Simulation summary

compound  space group  case  theory  remark  result
gas-phase reaction SiH3(NC4H8) → SiH3 + NC4H8  -  NC4H8: pyrrolidino  r²SCAN-D4//PBE0-D3(BJ)  not checked against measurements  bond dissociation enthalpy at 298 K 331.6 kJ/mol
(101)-oriented α-cristobalite SiO2 with a single-silanol surface concentration of 4.9 × 10¹⁴ cm⁻²  -  C atom (in C12H30HfN3; bonded to 3 H and C; one of 6 alike) of the adsorbed product of the step O-H* + Hf(NEt2)4 → O-Hf(NEt2)3* + HNEt2, adsorbed at a surface density of 0.61 × 10¹⁴ per cm²  HSE06 ΔSCF on r²SCAN+rVV10 geometries  its lab check passed, but had no case like this; the product may have lower forms  core-level C 1s binding energy (from the vacuum level of the adsorbate-free surface, calibrated to one measured line) 289.83 eV
underdense amorphous InGaZnO4 of density 4.75 g/cm³  -  O atom (bonded to 2 In and 1 Ga; 2.94 Å from the defect) at an O vacancy holding two H (charge +2; as one H on metal and a hydroxyl; the missing O was bonded to 1 In, 1 Ga and 1 Zn; nearest metals Ga at 1.8 Å, In at 2.1 Å, Zn at 2.6 Å, Ga at 3.1 Å and Zn at 3.8 Å)  DFT (r2SCAN)  not checked against measurements; a learned potential made the glass; without the cell's charged background, about 0.2 eV higher per unit of positive charge; with the core hole its sign may differ  initial-state O 1s binding-energy shift (relative to its element's mean in the defect-free film) 0.47 eV; initial-state O 1s binding-energy shift (relative to the same atom without the defect) 0.39 eV
gas-phase reaction MoOF4 + HOSiH2OSiH2OH → Mo(OSiH2OSiH2OH)(OH)F4  -  second reactant: a molecular model of a pair of neighbouring silanols; surface modeled: silica  ωB97M-V//ωB97X-D3(BJ)  not checked against measurements  reaction enthalpy at 298 K 0.8 kJ/mol; Gibbs energy of reaction at 100 °C and 1 bar 73.4 kJ/mol; Gibbs energy of reaction at 200 °C and 1 bar 93.2 kJ/mol; Gibbs energy of reaction at 300 °C and 1 bar 112.8 kJ/mol; Gibbs energy of reaction at 400 °C and 1 bar 132.3 kJ/mol
two-atom system of uncharged Be and Au in free space  -  lowest electronic state found, positive when Au carries the partial positive charge  scalar-relativistic r²SCAN  -  dipole moment (1.6 Å apart) 0.68 D; dipole moment (1.8 Å apart) 0.46 D
Mo-Mo contact between bcc (110) faces with interfacial O at 35.6 at/nm²  -  stacking from bottom to top, close-packed rows parallel  RPBE  the same calculation in r2SCAN missed its lab check; an idealized interface; the parted faces rebuild; a lower structure may exist  work of separation (at the weakest cut) 0.17 J/m²
[PbF2(H2O)] in aqueous solution  -  trigonal-pyramidal geometry, singlet state  ωB97M-V/SMD//B3LYP-D4 with 12 explicit outer waters  -  total intrinsic atomic orbital charge on the outer waters -0.05 e
CH3CH(CH2)CH3* dissociation to CH3C(CH2)CH3* + H* on the RhAl(110) surface exposing both Al and Rh  -  -  harmonic transition-state theory on optB88-vdW//rev-vdW-DF2  the same calculation in rev-vdW-DF2 missed its lab check on barriers  log10 of the forward rate constant in s⁻¹ (200 °C) 7.9; log10 of the forward rate constant in s⁻¹ (300 °C) 8.7; log10 of the forward rate constant in s⁻¹ (400 °C) 9.3; log10 of the backward rate constant in s⁻¹ (300 °C, per site at unit coverages) 5.3
a-InGaZnO (In:Ga:Zn = 1:1:2)  -  O atom (bonded to 2 Ga and 1 Zn; 1.90 Å from the defect) at interstitial H (charge +1; as a hydroxyl; nearest metals Ga at 2.5 Å, Zn at 2.6 Å, Zn at 2.6 Å, Ga at 2.7 Å and In at 2.7 Å)  DFT (r2SCAN)  not checked against measurements; a learned potential made the glass; without the cell's charged background, about 0.2 eV higher per unit of positive charge; with the core hole its sign may differ  initial-state O 1s binding-energy shift (relative to its element's mean in the defect-free film) 0.23 eV; initial-state O 1s binding-energy shift (relative to the same atom without the defect) 0.28 eV
reaction RhO(chd)* → Rh(chd)* + O* on Rh(211)  -  chd: 1,3-cyclohexadiene  rev-vdW-DF2  this method puts whole depositions too far uphill  reaction energy (each species adsorbed separately) -0.38 eV
diamond cubic Si  Fd-3m  cobalt–germanium complex (Co_i–Ge_Si), charge +1, spin 1, about C2v symmetry, nucleus: Si with 4 Si at 2.36 to 2.39 Å and 1 Co at 2.73 Å, 2.73 Å from the atom with the most spin  PBEsol on HSE06 geometries  -  net spin on the atom (in its Voronoi cell) 0.008 electrons
Cu  Fm-3m  freestanding (100) thin film (t = 0.72 nm), number of atomic layers: 4, T: 300 K, transport axis: [011]  RPBE on rescaled r²SCAN geometries  not checked against measurements  ballistic conductance per width (Fermi level shifted by -0.2 eV) 10.0 G₀/nm; ballistic conductance per width (Fermi level shifted by -0.1 eV) 10.1 G₀/nm; ballistic conductance per width (Fermi level shifted by +0.1 eV) 11.2 G₀/nm; ballistic conductance per width (Fermi level shifted by +0.2 eV) 11.8 G₀/nm
surface-hydroxylated m-HfO2(-111) (2.3 OH_t and 2.3 OH_br per nm²)  -  surface O atom (bonded to 2 Hf, and to Zr of the adsorbate; accepting an H bond from O; 0.7 Å below the adsorbate-free surface's top heavy atom) beside reacted ZrCl4 (split into Cl3Zr (on Hf and O) and Cl (on Hf)), adsorbed at a surface density of 0.76 × 10¹⁴ per cm²  r²SCAN on r²SCAN+rVV10 geometries  other products may be lower  Bader charge of O (ground state) -1.30 e; Bader charge of O (with the core hole, counting its charge) -0.80 e
amorphous gallium zinc oxide with an atomic Ga:Zn ratio of 1:1  -  Zn atom (bonded to 4 O; 2.11 Å from the defect) at an O vacancy holding one H (charge -1; as H on metal; the missing O was bonded to 2 Ga and 2 Zn; nearest metals Ga at 1.3 Å, Zn at 1.8 Å, Zn at 2.1 Å, Zn at 3.2 Å and Zn at 3.4 Å)  DFT (r2SCAN)  not checked against measurements; a learned potential made the glass; metals trap two of the electrons, and in HSE06 such forms are almost never as stable as charge +1; without the cell's charged background, about 0.2 eV higher per unit of positive charge; with the core hole its sign may differ  initial-state Zn 1s binding-energy shift (relative to its element's mean in the defect-free film) -0.06 eV; initial-state Zn 1s binding-energy shift (relative to the same atom without the defect) 0.09 eV
180° domain wall on (11-20) in wurtzite-type AlN containing an Al vacancy  -  armchair inversion domain boundary, defect charge state -3, one defect per 107 Å² of wall area, wall kept planar as it moves  HSE06 on r²SCAN+rVV10 geometries  not checked against measurements  barrier for the same area of wall without the defect 2.017 eV
alpha-Al2O3  -  substitutional phosphorus on the oxygen site (P_O), charge 0, spin 1/2, about C2 symmetry, nucleus: Al with 5 O at 1.78 to 2.12 Å and 1 P at 2.12 Å, 2.12 Å from the atom with the most spin, mean of 2 alike  r²SCAN on HSE06 geometries  the isotropic part lacks core polarization  isotropic ²⁷Al hyperfine coupling a -24.5 MHz; axial ²⁷Al hyperfine coupling b (A∥ = a + 2b) 0.96 MHz
Si2ON2  Cmc21  Nb on Si's site  r²SCAN with HSE06 band edges  this method missed its lab check  highest stable charge 1 e
dissociation of adsorbed HCOOH into adsorbed CHOH and O on Ru(0001) at an EtCp precoverage of 1.9 nm⁻²  -  cell cross-section 1.59 nm^2  harmonic transition-state theory on rev-vdW-DF2  this method missed its lab check on clean surfaces' barriers  log10 of the forward rate constant in s⁻¹ (200 °C) 4.8; log10 of the forward rate constant in s⁻¹ (300 °C) 6.1; log10 of the forward rate constant in s⁻¹ (400 °C) 7.0
4H-SiC  P63mc  Ga on C's site, 4H polytype, hexagonal (h) C site, charge -1, no free-carrier scattering, 1e20 defects/cm³, averaged over directions  r²SCAN + T-matrix and Boltzmann transport  this method missed its lab check on dopants that give free carriers; the defect's scattering is probably a little low  lattice thermal conductivity at 200 K 290 W/(m K); lattice thermal conductivity at 400 K 129 W/(m K); lattice thermal conductivity at 600 K 88.4 W/(m K)
clean AlN(11-20)  -  neutral Y atom on Al's site, 1.07 nm² cell  r²SCAN+rVV10  its k-points omit Γ, so the gap may be too wide  highest occupied level of the slab (with Y in the fifth atomic layer, relative to vacuum) -6.09 eV; lowest unoccupied level of the slab (with Y in the fifth atomic layer, relative to vacuum) -2.06 eV
wurtzite GaN with Y on 33.3% of the cation sites  -  (0001) film at +2% biaxial strain, one quasi-random Ga32Y16N48 cell  HSE06 on r²SCAN+rVV10 geometries  this method missed its lab check  calculated band gap (counting any defect levels) 2.80 eV
clean alpha-phase MoO3(010) substrate after ZrCl4 adsorption  -  non-dissociative adsorption, θ = 0.77 nm⁻²  RPBE-D3//r²SCAN+rVV10  not checked against measurements  adsorption energy (negative if bound) -0.43 eV
a-InGaZnO (In:Ga:Zn = 2:2:1)  -  Ga atom (bonded to 4 O; 3.49 Å from the defect) at interstitial H (charge +1; as a hydroxyl; nearest metals Ga at 2.3 Å, Ga at 2.5 Å, Ga at 2.6 Å, In at 2.7 Å and In at 3.5 Å)  LAK on r²SCAN geometries  such values missed their lab check; a learned potential made the glass; includes a lasting rearrangement of the glass  quadrupole coupling C_Q of ⁷¹Ga 19.4 MHz
the gas-phase dissociative ionization e⁻ + Cu(OMe) → Cu + OCH3⁺ (rearranged) + 2 e⁻  -  -  r²SCAN-D4//ωB97X-D3(BJ)  not checked against measurements  thermochemical threshold energy at 0 K 9.89 eV